Calculated properties

At the ωB97M-V/SMD//B3LYP-D4 with no outer waters level, aqueous [Co(CH3O3S)(H2O)5]⁺ (octahedral, quartet, ligand bound by 1 sulfuryl O; ligand, in any protonation state: methanesulfonate) shows an IAO-derived charge on the cobalt atom of 1.43 e, an intrinsic atomic orbital charge on the methanesulfonate ligand of -0.78 e, an average IAO charge per water ligand of 0.07 e, a maximum hydrogen IAO charge of 0.436 e and a Co spin population of 2.80.